DFT results

[PBE] TaNb2TiSi4 (Pmm2), neutral Si antisite on the Ti site, 32-atom cell, from the pure elements (remark: doubtful: it includes the strain energy of another functional's geometry): formation energy = 1.9 eV